First-principles data

Q: What does LAK on r2SCAN geometries give for an In atom (bonded to 5 O; 3.92 Å from the defect) at an O vacancy with one H 4.0 Å away (charge -1; as H on metal; the missing O was bonded to 4 In; the metals nearest to the vacant site are In at 1.7 Å, In at 1.9 Å, In at 2.0 Å, Zn at 3.7 Å and Ga at 3.8 Å) in amorphous In-Ga-Zn oxide (In:Ga:Zn = 4:1:1) (remark: such values missed their lab check, which had only other elements; a learned potential made the glass; metals trap two of the electrons, and in HSE06 such forms are almost never as stable as charge +1)?
A: The quadrupole coupling constant C_Q of ¹¹⁵In is -147 MHz.

Q: What does rev-vdW-DF2 give for an ordered monolayer of the thiol C4H10S (R-SH → RS* + ½ H2, R = butyl) on bare (111)-oriented palladium surface (remark: this kind of calculation missed its lab check; r2SCAN+rVV10's magnetism here may be an artefact)?
A: The grafting density σ with minimum energy per molecule (σ = 3.81, 4.36 or 5.09) is 3.81 molecules/nm².

Q: What does r2SCAN on HSE06 geometries give for Si on Hf's site next to interstitial H in HfO2 (Pca21) (charge 0, spin 1/2, about C1 symmetry, nucleus: O with 1 Si at 1.66 Å and 2 Hf at 2.10 to 2.26 Å, 1.66 Å from the atom with the most spin) (remark: this charge is never the stable one; the electron may be partly the host's own; in a test radical the isotropic part was over 25% off the all-electron value)?
A: The a_iso(¹⁷O) is -39.4 MHz and the ¹⁷O dipolar hyperfine coupling T (A∥ = a_iso + 2T) is -8.86 MHz.

Q: What does HSEsol give for the complex formed by Zn on the Cu site and Zn on the Cu site in cuprite Cu2O (global-minimum configuration found for each charge state) (remark: the supercell may bias an open shell's anisotropy; not checked against measurements)?
A: The lower bound over defect orientations of the formation energy change per unit tensile biaxial strain in the (001) plane, charge +1, Fermi level at VBM is -35 meV/%, the maximum dE_f/dε over defect orientations for biaxial tensile strain in the (001) plane, q = +1, E_F at the VBM is 8 meV/%, the lowest slope of formation energy vs. tensile strain among defect orientations, uniaxial stress along [110], charge +1, Fermi level at the valence band maximum is -16 meV/% and the strain coefficient of the formation energy (tension positive) for uniaxial loading along [110] with free lateral relaxation, most positive over orientations, charge +1, Fermi level at E_V is 2 meV/%.

Task: estimate the PBEsol ΔSCF on r2SCAN+rVV10 geometries result for a Zr atom (in C6H18N3Zr; bonded to 3 N, and to F of the surface) of reacted Zr(NMe2)4 (split into C6H18FN3Zr (with F from the slab, with no bond to the surface) and C2H6N (on Si)) on β-Si3N4(0001) with 6.0 F and 6.0 NH per nm² (adsorption density 0.67 nm⁻²) (remark: its lab check passed, but had no case like this; its calibration, in a metal, may not carry over; other products may be lower; less sure for a transition metal in a compound).
Answer: Zr 3d5/2 core-level binding energy (CLBE, from the surface's pre-adsorption vacuum level, aligned to one measured peak) 185.71 eV

Q: What does RPBE on r2SCAN+rVV10 geometries give for an orthorhombic (Pca2_1) Hf0.5Zr0.5O2(001) ferroelectric capacitor with W(110) electrodes at zero bias (8 cation planes thick, ordered alloy, bcc W strained to fit the film, abrupt single-domain model, polarization counted from cubic fluorite, with 1/2 O added and 1/2 H added for each outermost cation at its top interface, polarized away from the top interface) (remark: not checked against measurements)?
A: The electric field in the film perpendicular to the interfaces (positive in the polarisation direction) is 2.3 MV/cm.

Task: estimate the r²SCAN result for a regular Si atom (as a self-trapping site) near the interface of nitrided SiO2 on Si(001) (1.3 Å into the amorphous SiO2 from interface 1, at a site bonded to 2 N + 2 O, Fermi level at the VBM of Si) (remark: one site in one model; not checked against measurements).
Answer: formation energy from the neutral site as built, charge 0 0.00 eV

Q: What does r2SCAN-D4/SMD//B3LYP-D4 give for Si–O bond cleavage in Si(OH)2F-OSi(OH)3 (a cluster model of SiO2) by F⁻ in aqueous solution (1 extra explicit H2O, 1 M etchant, associative mechanism) (remark: this method missed its lab check; with so few waters the barrier may be far off)?
A: The Gibbs free energy barrier at 25 °C (largest rise from the reactants or any preceding minimum) is 61.8 kJ mol⁻¹ and the log10 k (Eyring, per bond, k in s⁻¹, 25 °C, 1 M etchant) is 2.0.

Q: What does HSE06 give for the complex formed by Zn on the Ga site and H at an interstitial site in β-Ga2O3 (charge +1, spin 1/2, on the Ga site with 4 O at a mean 1.84 Å, about C1 symmetry, nucleus: Ga with 4 O at 1.81 to 1.86 Å, 3.3 Å from the atom with the most spin) (remark: the isotropic part lacks core polarization)?
A: The principal value of A(⁶⁹Ga) closest to zero is -25.9 MHz, the gallium-69 hyperfine parameter along the principal axis of second-strongest coupling is -27.0 MHz and the ⁶⁹Ga A-tensor eigenvalue of largest magnitude is -27.7 MHz.

Task: estimate the rev-vdW-DF2//r2SCAN+rVV10 result for TiO2-terminated tetragonal SrTiO3 (001), originally clean, after adsorbing 9.9 HCl per square nanometre (cell area 1.21 nm²) (remark: a rebuilt layer, which a real surface needn't reach).
Answer: vacuum-level shift ΔE_vac from the unmodified surface, with the slab-interior potential as reference 1.55 eV

Q: What does HSE06 give for Ir at an interstitial site in wurtzite GaN (charge 0, spin 1/2, about Cs symmetry, nucleus: Ir with 3 N at 1.99 to 2.44 Å and 5 Ga at 2.21 to 2.58 Å, part of the defect and with the most spin) (remark: transition-metal guests' couplings missed their lab check; much of the isotropic part may be the PAW potential's error; the PAW potential made test molecules' isotropic parts too large; the orbital term is left out, and may be large; the isotropic part lacks core polarization; in a test radical the isotropic part was over 25% off the all-electron value)?
A: The smallest-magnitude principal value of the ¹⁹³Ir hyperfine tensor is -31.7 MHz, the principal value of A(¹⁹³Ir) of intermediate magnitude is -51.2 MHz and the ¹⁹³Ir A-tensor principal component of greatest magnitude is -93.5 MHz.

Task: estimate the r2SCAN+rVV10 result for the reaction Zn* + F* + CH3OH(g) → Zn(OCH3)* + HF(g) at the added Zn atom (originally bonded to 5 F) on ZnF2(110) with a single extra ZnF2 formula unit (cell area 1.65 nm²) (remark: not checked against measurements).
Answer: ligand uptake energy (negative = exothermic) 0.09 eV

Q: What does r²SCAN give for an O atom (bonded to 3 In; to 4 In without the defect; 2.37 Å from the defect) (the lower in shift of 2 such) at interstitial H (charge -1; as a hydroxyl; nearest metals In at 2.4 Å, In at 2.6 Å, In at 2.8 Å, In at 2.8 Å and In at 3.5 Å) in amorphous InGaO_x (In/Ga = 3/1) (remark: not checked against measurements; a learned potential made the glass; it may ionize in a larger cell; metals trap two of the electrons, and in HSE06 such forms are almost never as stable as charge +1; includes a lasting rearrangement of the glass; without the cell's charged background, about 0.2 eV higher per unit of positive charge; with the core hole its sign may differ)?
A: The O 1s BE shift (initial state only) vs. mean O BE of the defect-free film is -0.72 eV and the O 1s binding energy shift in the initial-state approximation, relative to the same atom without the defect is -0.84 eV.

Q: What does PBEsol on r2SCAN geometries give for substitutional Be on the Ta site in amorphous Ta50N32O18 (mean across local environments, one per site) (remark: not checked against measurements; a learned potential made the glass; only 1 site gave a value; sites were chosen for an easy hop of the host's atom)?
A: The solute–vacancy binding energy for an adjacent Ta vacancy (positive = attraction) is 0.46 eV and the excess activation energy of vacancy-mediated hopping over Ta's own (hop barrier difference less vacancy binding) is -1.62 eV.

Task: estimate the rev-vdW-DF2 result for the band of the bend of OH bonded to Ga and In (the 2nd highest in wavenumber of 3 such; one mode per cell) at the reacting site before the step O-H* + O-SiH2(NEt2)* → (O)2SiH2* + HNEt2 (earlier: SiH2(NEt2)2 binds at O-H and loses NEt2 as HNEt2) on a-InGaZnO4 surface at a coverage of 6.9 OH/nm² (simulation cell of 1.2 nm²) (remark: not checked against measurements; one small patch, and a learned potential made the glass).
Answer: IR band intensity per simulation cell (electric field along the surface normal) 8.0 km/mol

Q: What does harmonic transition-state theory on optB88-vdW//rev-vdW-DF2 give for the reaction HCN* → CN* + H* on Ni/Si-terminated NiSi(111) (remark: the same calculation in rev-vdW-DF2 missed its lab check on barriers)?
A: The 300 °C reverse rate constant per site at unit coverages, log10(k/s⁻¹) is 4.4.

Q: What does BEEF-vdW on rescaled rev-vdW-DF2 geometries give for As in place of one Ta atom 0.6 Å below the N-terminated ε-TaN(10-11) surface (As relaxes off the site) (remark: the same calculation in rev-vdW-DF2 missed its lab check on pure metals; metastable, as the impurity lies lower away from the site; reference state: metastable, as a structure with a displaced host atom lies lower)?
A: The segregation energy E_seg with respect to the same type of site at a depth of 3.7 Å (negative if this site is favoured) is -4.26 eV.

Task: estimate the G0W0@ωB97X-D3(BJ)//ωB97X-D3(BJ) result for gaseous SiHF2Cl (name: chlorodifluorosilane) (remark: not checked against measurements).
Answer: negative of the energy of occupied level 9 relative to vacuum, counted from the highest, degenerate levels grouped 20.2 eV, negative of the energy of occupied level 10 relative to vacuum, counted from the highest, degenerate levels grouped 26.4 eV and negative of the energy of occupied level 11 relative to vacuum, counted from the highest, degenerate levels grouped 38.2 eV

Task: estimate the ωB97M-V/SMD//B3LYP-D4 result for the third transition state in the aqueous cleavage of the In-O bond of In(OH)2(H2O)-OIn(OH)2(H2O) (a cluster model of In2O3) by oxalic acid (3 further explicit waters, etchant at 1 mol/L, a path on which the metal first binds the new group; at this point: In-O breaks).
Answer: Wiberg index of the scissile In–O bond to the leaving group 0.09, IAO atomic charge at the In centre 1.60 e and q_IAO(leaving O) -0.89 e

Task: estimate the ωB97M-V/SMD//B3LYP-D4 result for the aqueous cleavage of the Si-H bond of Si(OSiH3)3-H (a cluster model of silicon's native oxide) by water (helped by ethylenediamine) (associative pathway, 3 additional explicit waters, etchant concentration 1 mol/L) (remark: this method missed its lab check).
Answer: log10 k (Eyring, per bond, k in s⁻¹, 25 °C, 1 M etchant) 1.9 and common logarithm of the per-bond second-order rate constant k_2 in L mol⁻¹ s⁻¹ (Eyring theory, 25 °C, infinite dilution) 1.9

Task: estimate the r2SCAN+rVV10 result for lattice diffusion of O in Ir (remark: the same calculation in r2SCAN missed its lab check).
Answer: Q (formation + migration) 2.83 eV

Q: What does r2SCAN+rVV10 give for an α-In2Se3-type monolayer of AlInSeTe2 (Te-Al-Se-In-Te from the bottom) (the polar form is the one with its fourfold metal below, in the reversed form with its fourfold metal above, on the polar form's lattice) (remark: not checked against measurements)?
A: The ΔE_tot w.r.t. the polar polymorph is 298.00 meV per 5-atom cell and the voltage of the top-side vacuum with respect to the bottom-side vacuum is 1.321 V.

Task: estimate the rev-vdW-DF2 result for adsorbed SiH3SiH2 on the silicon-terminated (110) surface of Mo3Si already bearing 3.7 PF3 per square nanometer (A = 1.35 nm²) (remark: the layer rearranges into a higher form than its reference, and a lower one may exist).
Answer: shortest bond from adsorbate Si to surface Si 2.33 Å, shortest interfacial Si–Mo bond, adsorbate Si to surface Mo 2.50 Å, shortest interfacial H–Mo bond, adsorbate H to surface Mo 1.83 Å, maximum Si-H bond length within the adsorbate 1.69 Å and intramolecular Si–Si bond length of the adsorbed species 2.61 Å

Task: estimate the r2SCAN+rVV10 result for Bi adatom on free-standing O-doped 1H-MoTe2 monolayer (one upper-face Te replaced by O) (transition state for permeation through the layer).
Answer: out-of-plane position relative to the sheet centre plane -1.81 Å, atoms-in-molecules (AIM) charge on Bi 0.32 e, local magnetic moment on the Bi atom from Hirshfeld partitioning 0.02 Bohr magnetons, net magnetic moment (spin) 1 Bohr magnetons, shortest Bi–Mo distance d_min 2.76 Å and shortest Bi–Te distance d_min 2.77 Å